LAK on r2SCAN geometries predicts that an O atom (bonded to 1 Ga and 2 Zn; 3.49 Å from the defect) at an O vacancy (charge 0; the missing O was bonded to 1 In, 1 Ga and 2 Zn; nearest metals In at 1.6 Å, Zn at 1.8 Å, Ga at 2.3 Å, Zn at 2.8 Å and Ga at 3.4 Å) in InGaZnO$_4$ quenched into the amorphous state at 270 K ps⁻¹ (remark: such values missed their lab check; a learned potential made the glass) has a C_Q (e²qQ/h) of ¹⁷O of 3.86 MHz.